Calculated properties

crystal	space group	system	theory	remark	result	expt.
ordered Cd0.25Zn0.75O	No. 156	under uniaxial strain of +3% in the [0001] direction	GGA-PBEsol	-	lowest zone-center optical phonon frequency (negative if imaginary) 46.00 1/cm	-
PbRuO4	No. 65	-	GGA-PBE	-	longest Pb–neighbour distance in the first coordination sphere 2.278 angstrom	-
Ga (elemental gallium)	No. 166	-	SCAN	-	electronic density of states near the Fermi level (within about 0.4 eV) 0.249 states/eV per atom	-
LiInSe2 (lithium selenoindate)	No. 156	-	r²SCAN	-	cell volume per atom 26 Å³ per atom	-
Sr2ScVO6	No. 123	-	r²SCAN	-	electronic density of states near the Fermi level (within about 0.2 eV) 0.113 states/eV per atom	-
MnZnPCl	-	sheet	GGA-PBEsol	not the ground state	net magnetization 1.2 Bohr magnetons per atom	-
MgY4ScFe2	R-3m	-	GGA-PBE	-	electronic density of states near the Fermi level (within about 0.2 eV) 1.601 states/eV per atom; spin polarization around the Fermi energy -43.42 %; largest single-site spin moment (m_max) 2.271 μ_B	-
HfCrNi2B2	No. 189	-	GGA-PBE	-	lattice parameter a 8.353 angstrom; c 3.174 angstrom	-
Ni2GaBi	No. 26	under uniaxial strain of +2.4% in the [001] direction	DFT-LDA	-	electronic density of states near the Fermi level (within about 0.2 eV) 0.358 states/eV per atom; strain energy 1.097 meV atom⁻¹; uniaxial stress (+ tensile, − compressive) 0.966 GPa	-
Mo6PtAl	P-4m2	-1.5% uniaxial strain along [100]	GGA-PBE	-	electronic density of states near the Fermi level (within about 0.4 eV) 0.731 states/eV per atom	-
InGaSbAs3	No. 156	-	GGA-PBE	-	crystal density 5.129 g/cc; mean NN distance 2.628 angstrom; lattice parameter a 4.599 angstrom; c 9.387 angstrom; ⟨dNN⟩ (Sb site, 4-fold coordination) 2.662 angstrom	-
HfTiW2Si4	No. 6	-	PET-OMat-S (machine-learned potential)	-	E_form -0.4 eV/atom	-
Au (gold)	No. 139	-	PET-OMat-S (machine-learned potential)	doubtful: it relaxed to a cell whose proportions differ from the given one's by over 8%	elastic constant C44 36.48 GPa; ν (Hill average) 0.454	Au (phase not stated): Poisson's ratio = 0.42 (rolled, annealed)
Cu6AlSn	Pmm2	+1.5% uniaxial strain along [001]	GGA-PBEsol	-	lattice parameter a 4.221 angstrom; lattice constant b 5.290 angstrom; c 4.658 angstrom; crystal density 8.415 g/cc; mean NN distance 2.555 angstrom; shortest Sn–neighbor distance in the first coordination shell 2.645 angstrom	-
SnWSe4	No. 187	lattice parameters set to SnWS4 values	rev-vdW-DF2	-	mean NN distance 2.611 angstrom; ⟨dNN⟩ (Se site, 3-fold coordination) 2.611 angstrom	-
LaZn	Pm-3m	-	r²SCAN	-	electronic density of states near the Fermi level (within about 0.2 eV) 0.985 states/eV per atom; Fermi-surface average of vF 4.037 10⁵ m/s	-